Compound  System  Method  Remark  Electron affinity [eV]
ZrAsBr  sheet, two monolayers stacked with a 180° twist, arsenic above bromine  PBE+D3(BJ)  doubtful  3.59
NiSO  sheet  rev-vdW-DF2  doubtful  5.41
GeBi2Te4  sheet  HSE06@PBE  -  3.99
cobalt(II) bromide (CoBr2)  sheet, parallel-stacked bilayer, Br on top of Co  vdW-DF2  -  5.85
WSeTe  sheet, parallel-stacked bilayer, Se on top of Te  HSE06@PBE  doubtful  2.87
ordered In0.5Ga0.5Se  sheet, 2L, θ = 180°, Se-over-hollow registry  PBE+D3  doubtful  4.35
WTe2  sheet, two layers, turned 180°, Te over W  SCAN  -  3.64
gallium selenide (GaSe)  sheet, 2L, θ = 180°, Se-over-hollow registry  PBE+D3(BJ)  -  3.96
indium monosulfide (InS)  sheet, two monolayers stacked with a 180° twist, sulfur above sulfur  r²SCAN+rVV10  -  4.50
ordered In0.5Ga0.5S  sheet, parallel-stacked bilayer, S on top of Ga  r²SCAN+D3(BJ)  doubtful  4.16
boron nitride (BN)  sheet, 2L, parallel orientation, N eclipsing N  rev-vdW-DF2  doubtful  1.75
GaInSSe  sheet, two monolayers stacked with a 180° twist, selenium above gallium  PBEsol+D3  -  4.55